Q: What does DFT (r2SCAN) give for a neutral Ir vacancy defect (site 2 of 2) in Ir6 Mo1 Rh1 [P-6m2] (24-atom cell, μ$_i$ = μ$_i$(pure element))?
A: The E$_{form}$ is 1.84 eV.

Q: What does hybrid DFT (HSE06) give for the Au4 In2 Sb1(0001) surface [R-3m] (13.2 Å thick film)?
A: The electronic DOS in a window of about ±0.2 eV centered on the Fermi energy is 0.305 states/eV per atom.

Task: estimate the DFT (PBEsol) result for neutral Li at an interstitial site in Mn3 O8 Te1 [P2] (24-atom cell, μ$_i$ = μ$_i$(pure element)).
Answer: E$_{form}$ -2.14 eV

Q: What does rev-vdW-DF2 give for F substituting for B in Hf4BC3 [Pm-3m] (1 in 4)?
A: The electronic DOS in a window of about ±0.4 eV centered on the Fermi energy is 0.179 states/eV per atom.

Task: estimate the hybrid DFT (HSE06) result for Au1 Cl2 K1 [C2/m].
Answer: calculated lowest direct bandgap 5.229 eV

Task: estimate the hybrid DFT (HSE06) result for Y2Cu3GaGe4 [C222].
Answer: electronic DOS in a window of about ±0.4 eV centered on the Fermi energy 0.155 states/eV per atom

Q: What does MACE-MPA-0 (machine-learned potential) give for a Ti-on-Pd substitution in delta-Pd$_2$Al$_3$ [P-3m1] (1 out of 18)?
A: The ΔE$_{sub}$ is 2.43 eV.

Q: What does MGGAC give for Sb substituting for Se in CdHg2S2Se [C2] (1 in 4)?
A: The net magnetic moment of the simulation cell (spin only) is 1.029 μ_B and the largest local spin magnetic moment μ$_{spin}$ is 0.288 μ_B.

Task: estimate the DFT (PBEsol) result for a Ge-on-Si substitution in Mn2 Si1 Ta1 [Fm-3m] (1 out of 8).
Answer: ΔE$_{sub}$ 0.82 eV

Task: estimate the r2SCAN+D3(BJ)-ATM result for a S-on-As substitution (next to 1 Al and 3 Ga) in Al2 As1 Ga2 N3 [P1] (1 out of 4) (remark: doubtful: it includes the strain energy of another functional's geometry).
Answer: ΔE$_{sub}$ -1.06 eV

Q: What does HSEsol give for a Ga-on-Al substitution (7-fold site) in Ag2 Al7 Sr1 Y2 [R-3m] (1 out of 28)?
A: The electronic DOS in a window of about ±0.4 eV centered on the Fermi energy is 0.322 states/eV per atom.

Q: What does DFT (PBEsol) give for a Hf-on-Sc substitution in Ge1 Mn1 Sc1 [I4/mmm] (1 out of 10)?
A: The electronic DOS in a window of about ±0.4 eV centered on the Fermi energy is 0.877 states/eV per atom, the spin polarisation near the Fermi level is -16.82 %, the net magnetic moment of the simulation cell (spin only) is 15.1 μ_B and the largest local spin magnetic moment μ$_{spin}$ is 1.893 μ_B.

Q: What does r2SCAN+rVV10 give for a Pb-on-Mg substitution in Mg1 Pt2 [I4$_1$/amd] (1 out of 8)?
A: The electronic DOS in a window of about ±0.4 eV centered on the Fermi energy is 0.398 states/eV per atom.

Task: estimate the DFT (LDA) result for the (110) surface of Hf4NO [P21/c] (9.3 Å film).
Answer: WF 3.43 eV

Q: What does HLE16 give for the La1 Ni1 S3 Sc1(010) surface [P2$_1$/m] (5.6 Å thick film)?
A: The ionisation energy is 4.83 eV.

Q: What does DFT (r2SCAN) give for a Ba-on-Rb substitution in Al1 H6 Li1 Rb2 [Fm-3m] (1 out of 8)?
A: The ΔE$_{sub}$ is -0.16 eV.

Task: estimate the AM05 result for the Co2 Rh1(100) surface [P4/nmm] (3.9 Å thick film) (remark: doubtful: it includes the strain energy of another functional's geometry).
Answer: surface formation energy 2.96 J/m²

Task: estimate the DFT (r2SCAN) result for the ordered BaSe$_{0.5}$Te$_{0.5}$(010) surface [Pmmn] (10.2 Å thick film).
Answer: electron affinity (EA) 2.26 eV

Task: estimate the DFT (PBEsol) result for Sr2P [R-3m].
Answer: average volume per atom 40.7 A^3/atom

Q: What does DFT (PBEsol) give for the Cl3 K2 Tl1(001) surface [Immm] (13.3 Å thick film)?
A: The surface formation energy is 0.26 J/m².

Task: estimate the hybrid DFT (HSE06) result for a neutral Ba vacancy in BaCuBiAs [P4/nmm] (32-atom cell, from the pure elements) (remark: doubtful: it includes the strain energy of another functional's geometry).
Answer: E$_{form}$ 4.14 eV

Q: What does hybrid DFT (HSE06) give for Ru2IrSi3 [P4/mmm]?
A: The calculated bandgap energy is 0.00 eV.

Q: What does hybrid DFT (HSE06) give for the ordered Mg$_{0.25}$Cd$_{0.75}$S$_{0.5}$Se$_{0.5}$(11-20) surface [R3m] (8.4 Å thick film)?
A: The surface formation energy is 0.36 J/m².

Q: What does r2SCAN+rVV10 give for the Fe1 V2 W1(110) surface [Fm-3m] (10.4 Å thick film) (remark: doubtful)?
A: The WF is 4.83 eV.